First-principles data

DFT-LDA run on a bilayer of α-In2Se3 (fourfold side down) on α-In2Se3 (fourfold side up) midway between AcBbA BcCaB and AcBbA CaAbC stacking, sites lettered from the bottom, anions in capitals, in an applied vertical field D/ε0, positive upward, atoms held fixed (remark: not checked against measurements) finished: energy relative to AcBbA BcCaB stacking at -2 V/nm = 21.61 meV per unit cell, energy relative to AcBbA BcCaB stacking at -1 V/nm = 21.58 meV per unit cell, energy relative to AcBbA BcCaB stacking at -0.4 V/nm = 21.54 meV per unit cell, energy relative to AcBbA BcCaB stacking at 0 V/nm = 21.50 meV per unit cell, energy relative to AcBbA BcCaB stacking at 0.4 V/nm = 21.45 meV per unit cell, energy relative to AcBbA BcCaB stacking at 1 V/nm = 21.37 meV per unit cell